{"formula": "HfTiNb2Ge2", "sg": "I4mm", "xc": "DFT (r2SCAN)", "formation energy per atom [eV per atom]": -0.6}
{"formula": "La6SbAs2Br6", "sg": "P-31m", "xc": "vdW-DF2", "remark": "doubtful: it includes the strain energy of another functional's geometry", "formation energy per atom [eV per atom]": -1.9}
{"formula": "Hf2TaS4Se2", "sg": "C2/m", "xc": "DFT (LDA)", "remark": "doubtful: it includes the strain energy of another functional's geometry", "formation energy per atom [eV per atom]": -1.4}
{"formula": "SrPtSbAs", "sg": "Amm2", "xc": "BEEF-vdW", "remark": "doubtful: it includes the strain energy of another functional's geometry", "formation energy per atom [eV per atom]": -0.7}
{"formula": "Pt2Co3Ni2Al7", "sg": "P2/m", "xc": "DFT-PBEsol", "formation energy per atom [eV per atom]": -0.7}
{"formula": "CuAlSeTe", "sg": "Cc", "xc": "BLYP", "remark": "doubtful: it includes the strain energy of another functional's geometry", "formation energy per atom [eV per atom]": -0.6}
{"formula": "Mg2Al3GaO8", "sg": "Cm", "xc": "DFT-PBEsol", "formation energy per atom [eV per atom]": -2.8}
{"formula": "Ag2CdGeTe2S2", "sg": "C2", "xc": "DFT-PBEsol", "formation energy per atom [eV per atom]": -0.2}
{"formula": "Sr4SbAsBr2", "sg": "P21/m", "xc": "MACE-MPA-0 (machine-learned potential)", "formation energy per atom [eV per atom]": -1.6}
{"formula": "FrTl2Cl3", "sg": "I4/mmm", "xc": "PET-MAD-S 1.6 (machine-learned potential)", "formation energy per atom [eV per atom]": -1.5}
{"formula": "MgZnHf4O10", "sg": "Amm2", "xc": "MACE-MPA-0 (machine-learned potential)", "formation energy per atom [eV per atom]": -3.3}
{"formula": "ZrWGe", "sg": "Pnma", "xc": "vdW-DF3-opt1", "remark": "doubtful: it includes the strain energy of another functional's geometry", "formation energy per atom [eV per atom]": -0.5}
{"formula": "In3Ga3AsP5", "sg": "Pm", "xc": "MACE-MPA-0 (machine-learned potential)", "formation energy per atom [eV per atom]": -0.2}
{"formula": "Cs2K2Na4Te3Se", "sg": "Pm", "xc": "hybrid DFT (HSE06)", "formation energy per atom [eV per atom]": -1.1}
{"formula": "CuAs7PS7Br", "sg": "P2_1/c", "xc": "r²SCAN+D4", "formation energy per atom [eV per atom]": -0.3}
{"formula": "FrLiPo", "sg": "P4/nmm", "xc": "DFT (r2SCAN)", "formation energy per atom [eV per atom]": -1.1}
{"formula": "In2Ag12AlGa", "sg": "I4/mmm", "xc": "DFT-PBEsol", "formation energy per atom [eV per atom]": -0.1}
{"formula": "Pd4AlGaS6", "sg": "P1", "xc": "PET-MAD-S 1.6 (machine-learned potential)", "formation energy per atom [eV per atom]": -0.6}
{"formula": "CoPSe", "sg": "Pca2_1", "xc": "TM", "remark": "doubtful: it includes the strain energy of another functional's geometry", "formation energy per atom [eV per atom]": -0.5}
{"formula": "Zr2WSi2", "sg": "P4/mbm", "xc": "DFT (r2SCAN)", "formation energy per atom [eV per atom]": -0.8}
{"formula": "AuCu2NiSn2", "sg": "C2/m", "xc": "SevenNet-l3i5 (machine-learned potential)", "formation energy per atom [eV per atom]": -0.1}
{"formula": "Mg2Nb2O7", "sg": "C2/m", "xc": "r²SCAN+rVV10", "formation energy per atom [eV per atom]": -3.0}
{"formula": "Cu4Au4In", "sg": "Cm", "xc": "DFT-PBEsol", "formation energy per atom [eV per atom]": -0.1}
{"formula": "Ni3Al2AgCu9", "sg": "Cm", "xc": "DFT (r2SCAN)", "formation energy per atom [eV per atom]": 0.0}